First-principles data

## Ir4InSe8 (space group I-4m2)
optB88-vdW results
electronic density of states near the Fermi level (within about 0.4 eV): 0.508 states/eV per atom